Calculated properties

## FLuTe in R-3m, #166
WC results
bulk modulus: 66 GPa

## C2HfTi in P4/mmm, #123
DFT (PBE) results
bulk modulus: 239 GPa